{"compound": "hydrogen-covered Si0.5Ge0.5 (001) surface with 2×1 periodicity, apart from the reaction site", "system": "reaction Si2H6(g) → SiH3* + SiH3* (dissociative adsorption) at the two atoms of one dimer (bare Si and bare Si), 2.46 nm² supercell", "method": "transition-state theory on ωB97M-V//r²SCAN+rVV10", "remark": "r2SCAN+rVV10 missed its lab check on barriers; one random arrangement of the alloy", "log10 of the rate constant of crossing the barrier in s⁻¹ (from the adsorbed state, 800 °C)": 9.8, "log10 of the rate constant of crossing the barrier in s⁻¹ (from the adsorbed state, 1000 °C)": 10.2}
{"compound": "β-Si3N4 (0001) surface with NH2 and NH densities of 6.0 and 6.0 nm⁻², respectively", "system": "reaction N-H* + N-SiCl3* → (N)2SiCl2* + HCl (later ligand exchange; following N-H* + SiCl4 → N-SiCl3* + HCl; the grafted Si is bonded to one NH of the surface), 1.50 nm² supercell", "method": "transition-state theory on ωB97M-V//r²SCAN+rVV10", "remark": "r2SCAN+rVV10 missed its lab check on barriers", "log10 of the rate constant of crossing the barrier in s⁻¹ (100 °C)": -15.2, "log10 of the rate constant of crossing the barrier in s⁻¹ (200 °C)": -9.5, "log10 of the rate constant of crossing the barrier in s⁻¹ (300 °C)": -5.8, "log10 of the rate constant of crossing the barrier in s⁻¹ (400 °C)": -3.2}
{"compound": "H-terminated Si(001)-(2×1)", "system": "reaction H* + H* → H2(g) (recombinative desorption) at neighbouring atoms of two dimers in one row (Si-H and Si-H), 2.36 nm² supercell", "method": "transition-state theory on HSE06-D3(BJ)//r²SCAN+rVV10", "remark": "r2SCAN+rVV10 missed its lab check on barriers", "log10 of the rate constant of crossing the barrier in s⁻¹ (400 °C)": -2.9, "log10 of the rate constant of crossing the barrier in s⁻¹ (600 °C)": 1.0, "log10 of the rate constant of crossing the barrier in s⁻¹ (800 °C)": 3.5, "log10 of the rate constant of crossing the barrier in s⁻¹ (1000 °C)": 5.1}
{"compound": "Al(111) with 3.6 Br/nm² on the terrace", "system": "etch step *AlBr + *Br → AlBr2(g) (the Al is an adatom, and takes Br from the terrace), 1.10 nm² supercell", "method": "transition-state theory on RPBE//r²SCAN+rVV10", "remark": "not checked against measurements; another form of the site takes a further ligand with no barrier; the products lie above the transition state; the saddle may be that of another motion", "log10 of the rate constant of crossing the barrier in s⁻¹ (from the start of the path, 25 °C)": 11.3, "log10 of the rate constant of crossing the barrier in s⁻¹ (from the start of the path, 250 °C)": 11.7, "log10 of the rate constant of crossing the barrier in s⁻¹ (from the start of the path, 600 °C)": 11.9}
{"compound": "otherwise H-covered 4H-SiC(11-20)", "system": "reaction CH3* → CH2* + H* (decomposition of an adsorbed fragment; the group's H moves to a surface C atom that is bonded to its site) at two bonded surface atoms (Si-CH3 and bare C), 1.07 nm² cell", "method": "transition-state theory on ωB97M-V//r²SCAN+rVV10", "remark": "r2SCAN+rVV10 missed its lab check on barriers", "log10 of the rate constant of crossing the barrier in s⁻¹ (1100 °C)": 6.1, "log10 of the rate constant of crossing the barrier in s⁻¹ (1350 °C)": 7.2, "log10 of the rate constant of crossing the barrier in s⁻¹ (1600 °C)": 8.0}
{"compound": "amorphous SiO2 with 4.1 OH per nm²", "system": "reaction O-H* + (O)2MoCl3* → (O)3MoCl2* + HCl (later ligand exchange; following O-H* + MoCl5 → O-MoCl4* + HCl and then O-H* + O-MoCl4* → (O)2MoCl3* + HCl; the grafted Mo is bonded to two O of the surface), 1.45 nm² cell", "method": "transition-state theory on HSE06-D3(BJ)//r²SCAN+rVV10 with a ωB97M-V cluster correction", "remark": "r2SCAN+rVV10 missed its lab check on barriers; one patch of a glass that a learned potential made; the products lie above the transition state", "log10 of the rate constant of crossing the barrier in s⁻¹ (100 °C)": -0.6, "log10 of the rate constant of crossing the barrier in s⁻¹ (200 °C)": 2.0, "log10 of the rate constant of crossing the barrier in s⁻¹ (300 °C)": 3.6, "log10 of the rate constant of crossing the barrier in s⁻¹ (400 °C)": 4.8}
{"compound": "Ge(111) with a single hydrogen atom chemisorbed on each first-layer germanium atom", "system": "etch step (*Ge)3GeF + HF(g) + HF(g) → (*Ge)2GeF2 + *GeH + HF(g) (HF breaking the Ge-Ge back bond, with a second HF as the proton's relay), cell area 1.25 nm²", "method": "transition-state theory on HSE06-D3(BJ)//r²SCAN+rVV10 with a ωB97M-V cluster correction", "remark": "r2SCAN+rVV10 missed its lab check on barriers", "log10 of the rate constant of crossing the barrier in s⁻¹ (from the adsorbed state, 25 °C)": -26.4, "log10 of the rate constant of crossing the barrier in s⁻¹ (from the adsorbed state, 250 °C)": -9.8, "log10 of the rate constant of crossing the barrier in s⁻¹ (from the adsorbed state, 600 °C)": -1.0}
{"compound": "GaN(10-10) surface without adsorbates", "system": "reaction NH3(g) → NH2* + H* (dissociative adsorption; NH2 goes to the Ga atom and H to the N atom) at two bonded surface atoms (bare Ga and bare N), 1.32 nm² supercell", "method": "transition-state theory on rev-vdW-DF2//r²SCAN+rVV10", "remark": "r2SCAN+rVV10 missed its lab check on barriers", "log10 of the rate constant of crossing the barrier in s⁻¹ (from the adsorbed state, 700 °C)": 9.5, "log10 of the rate constant of crossing the barrier in s⁻¹ (from the adsorbed state, 900 °C)": 10.1, "log10 of the rate constant of crossing the barrier in s⁻¹ (from the adsorbed state, 1100 °C)": 10.6}
{"compound": "bare monoclinic HfO2(-111)", "system": "reaction ZrCl4 → ZrCl3* + Cl* (dissociative adsorption), 1.31 nm² cell", "method": "transition-state theory on RPBE//r²SCAN+rVV10", "remark": "r2SCAN+rVV10 missed its lab check on barriers", "log10 of the rate constant of crossing the barrier in s⁻¹ (from the adsorbed state, 100 °C)": 6.0, "log10 of the rate constant of crossing the barrier in s⁻¹ (from the adsorbed state, 200 °C)": 7.4, "log10 of the rate constant of crossing the barrier in s⁻¹ (from the adsorbed state, 300 °C)": 8.4, "log10 of the rate constant of crossing the barrier in s⁻¹ (from the adsorbed state, 400 °C)": 9.0}
{"compound": "InP(100)-(2×2), ending in P dimers with one H each", "system": "etch step *In + *PH + HCl(g) + H2O(g) → *In-Cl + *PH-H + H2O(g) (HCl splitting its H-Cl bond over In and PH, with H2O as the proton's relay), 1.39 nm² supercell", "method": "transition-state theory on r²SCAN+rVV10", "remark": "not checked against measurements; a lower path may exist", "log10 of the rate constant of crossing the barrier in s⁻¹ (from the adsorbed state, 25 °C)": 0.2, "log10 of the rate constant of crossing the barrier in s⁻¹ (from the adsorbed state, 250 °C)": 5.3, "log10 of the rate constant of crossing the barrier in s⁻¹ (from the adsorbed state, 600 °C)": 8.0}
{"compound": "clean Si0.5Ge0.5(001)-(2×1) strained to Si (−2.0%)", "system": "reaction As (adatom) + Si (top layer) → As (top layer) + Si (adatom) (an adatom's exchange into the top layer), 2.36 nm² supercell", "method": "transition-state theory on HSE06-D3(BJ)//r²SCAN+rVV10", "remark": "not checked against measurements; one random arrangement of the alloy", "log10 of the rate constant of crossing the barrier in s⁻¹ (400 °C)": 5.8, "log10 of the rate constant of crossing the barrier in s⁻¹ (600 °C)": 7.5, "log10 of the rate constant of crossing the barrier in s⁻¹ (800 °C)": 8.5, "log10 of the rate constant of crossing the barrier in s⁻¹ (1000 °C)": 9.2}
{"compound": "hydroxylated α-Al2O3(0001) with 15.3 bridging OH/nm²", "system": "reaction O-SiMe2(NMe2)* + H2O → O-SiMe2(OH)* + HNMe2 (co-reactant's ligand exchange; following O-H* + SiMe2(NMe2)2 → O-SiMe2(NMe2)* + HNMe2; the grafted Si is bonded to one O of the surface), 1.37 nm² supercell", "method": "transition-state theory on rev-vdW-DF2//r²SCAN+rVV10", "remark": "r2SCAN+rVV10 missed its lab check on barriers", "log10 of the rate constant of crossing the barrier in s⁻¹ (from the adsorbed state, 300 °C)": -2.6, "log10 of the rate constant of crossing the barrier in s⁻¹ (from the adsorbed state, 400 °C)": -0.5}
{"compound": "GaSb(110) surface without adsorbates", "system": "reaction Te (adatom) + Sb (top layer) → Te (top layer) + Sb (adatom) (an adatom's exchange into the top layer), 1.58 nm² supercell", "method": "transition-state theory on HSE06-D3(BJ)//r²SCAN+rVV10", "remark": "not checked against measurements; a spin crossing wasn't calculated; a structure isn't fully relaxed; its electronic state is in doubt", "log10 of the rate constant of crossing the barrier in s⁻¹ (from an intermediate, 400 °C)": 5.8, "log10 of the rate constant of crossing the barrier in s⁻¹ (from an intermediate, 550 °C)": 7.1, "log10 of the rate constant of crossing the barrier in s⁻¹ (from an intermediate, 700 °C)": 7.9}
{"compound": "Rh(111) with 4.0 F per nm² on its terrace", "system": "etch step *RhF3 + *F → RhF4(g) (the Rh is an adatom, and takes F from the terrace), 0.99 nm² cell", "method": "transition-state theory on r²SCAN+rVV10", "remark": "not checked against measurements; a higher saddle may lie on the way; r2SCAN+rVV10's magnetism here may be an artefact; the products lie above the transition state", "log10 of the rate constant of crossing the barrier in s⁻¹ (25 °C)": 7.6, "log10 of the rate constant of crossing the barrier in s⁻¹ (250 °C)": 9.8, "log10 of the rate constant of crossing the barrier in s⁻¹ (600 °C)": 10.9}
{"compound": "monoclinic ZrO2(-111) ALD starting surface with 4.5 bridging hydroxyls (OH) per nm²", "system": "reaction O-H* + TiCl4 → O-TiCl3* + HCl (first ligand exchange), 1.33 nm² supercell", "method": "transition-state theory on RPBE//r²SCAN+rVV10", "remark": "r2SCAN+rVV10 missed its lab check on barriers", "log10 of the rate constant of crossing the barrier in s⁻¹ (from the adsorbed state, 100 °C)": 7.2, "log10 of the rate constant of crossing the barrier in s⁻¹ (from the adsorbed state, 200 °C)": 8.3, "log10 of the rate constant of crossing the barrier in s⁻¹ (from the adsorbed state, 300 °C)": 9.0, "log10 of the rate constant of crossing the barrier in s⁻¹ (from the adsorbed state, 400 °C)": 9.5}
{"compound": "adsorbate-free Y2O3(111) (bixbyite)", "system": "ligand transfer O* + Hacac → O-H* + acac*, which hands acac to a top Y atom (originally bonded to 5 O), 1.94 nm² supercell", "method": "transition-state theory on HSE06-D3(BJ)//r²SCAN+rVV10", "remark": "not checked against measurements; a lower path may exist", "log10 of the rate constant of crossing the barrier in s⁻¹ (from the adsorbed state, 150 °C)": 11.7, "log10 of the rate constant of crossing the barrier in s⁻¹ (from the adsorbed state, 250 °C)": 11.9, "log10 of the rate constant of crossing the barrier in s⁻¹ (from the adsorbed state, 350 °C)": 12.1}
{"compound": "clean Si(001)-2×1, with one P atom just under the site", "system": "reaction SiH3CH3(g) → SiH2CH3* + H* (dissociative adsorption) at the two atoms of one dimer (bare Si and bare Si), 2.36 nm² cell", "method": "transition-state theory on r²SCAN+rVV10", "remark": "this method missed its lab check on barriers", "log10 of the rate constant of crossing the barrier in s⁻¹ (from the adsorbed state, 800 °C)": 10.8, "log10 of the rate constant of crossing the barrier in s⁻¹ (from the adsorbed state, 1000 °C)": 11.0}
{"compound": "otherwise clean Si0.75Ge0.25(001)-2×1 with its in-plane lattice constant fixed to that of Si (strain −1.0%)", "system": "reaction H* + H* → H2(g) (recombinative desorption) at the two atoms of one dimer (Si-H and Ge-H), 2.36 nm² supercell", "method": "transition-state theory on rev-vdW-DF2//r²SCAN+rVV10", "remark": "r2SCAN+rVV10 missed its lab check on barriers; a higher saddle may lie on the way; one random arrangement of the alloy; other bonds change too; the surface rearranged as it relaxed", "log10 of the rate constant of crossing the barrier in s⁻¹ (400 °C)": 0.6, "log10 of the rate constant of crossing the barrier in s⁻¹ (600 °C)": 3.6, "log10 of the rate constant of crossing the barrier in s⁻¹ (800 °C)": 5.4, "log10 of the rate constant of crossing the barrier in s⁻¹ (1000 °C)": 6.7}
{"compound": "H-covered Ge0.875Sn0.125(001)-2×1, strained to the lattice of Ge (−1.9%)", "system": "reaction H* + H* → H2(g) (recombinative desorption) at the two atoms of one dimer (Ge-H and Ge-H), 2.56 nm² cell", "method": "transition-state theory on r²SCAN+rVV10", "remark": "this method missed its lab check on barriers; one random arrangement of the alloy", "log10 of the rate constant of crossing the barrier in s⁻¹ (300 °C)": -3.7, "log10 of the rate constant of crossing the barrier in s⁻¹ (400 °C)": -1.1, "log10 of the rate constant of crossing the barrier in s⁻¹ (500 °C)": 0.8}
{"compound": "CaF2 (111)", "system": "ligand transfer F* + HBr → Br* + HF, which hands Br to a top Ca atom (originally bonded to 7 F), 1.52 nm² supercell", "method": "transition-state theory on HSE06-D3(BJ)//r²SCAN+rVV10", "remark": "r2SCAN+rVV10 missed its lab check on barriers; a barrierless path may exist; a higher saddle may lie on the way; the products lie above the transition state; the saddle covers only a later part of the step", "log10 of the rate constant of crossing the barrier in s⁻¹ (from the start of the path, 150 °C)": 11.3, "log10 of the rate constant of crossing the barrier in s⁻¹ (from the start of the path, 250 °C)": 11.5, "log10 of the rate constant of crossing the barrier in s⁻¹ (from the start of the path, 350 °C)": 11.7}
{"compound": "Mo(110) with 8.0 F per nm² on its terrace", "system": "etch step *MoF3 + *F → MoF4(g) (the Mo is an adatom, and takes F from the terrace), 1.12 nm² cell", "method": "transition-state theory on RPBE//r²SCAN+rVV10", "remark": "not checked against measurements; the products lie above the transition state", "log10 of the rate constant of crossing the barrier in s⁻¹ (25 °C)": 7.8, "log10 of the rate constant of crossing the barrier in s⁻¹ (250 °C)": 9.9, "log10 of the rate constant of crossing the barrier in s⁻¹ (600 °C)": 11.0}
{"compound": "H-covered Si(001)-2×1, with one Sn atom in the nearest like top site that isn't bonded to the site", "system": "reaction H* + H* → H2(g) (recombinative desorption) at neighbouring atoms of two dimers in one row (Si-H and Si-H), 2.36 nm² cell", "method": "transition-state theory on ωB97M-V//r²SCAN+rVV10", "remark": "r2SCAN+rVV10 missed its lab check on barriers", "log10 of the rate constant of crossing the barrier in s⁻¹ (400 °C)": -6.7, "log10 of the rate constant of crossing the barrier in s⁻¹ (600 °C)": -1.9, "log10 of the rate constant of crossing the barrier in s⁻¹ (800 °C)": 1.1, "log10 of the rate constant of crossing the barrier in s⁻¹ (1000 °C)": 3.2}
{"compound": "clean GaN(10-10)", "system": "reaction Sc (adatom) + Ga (top layer) → Sc (top layer) + Ga (adatom) (an adatom's exchange into the top layer), 1.32 nm² cell", "method": "transition-state theory on r²SCAN+rVV10", "remark": "not checked against measurements", "log10 of the rate constant of crossing the barrier in s⁻¹ (700 °C)": 10.6, "log10 of the rate constant of crossing the barrier in s⁻¹ (900 °C)": 11.0, "log10 of the rate constant of crossing the barrier in s⁻¹ (1100 °C)": 11.2}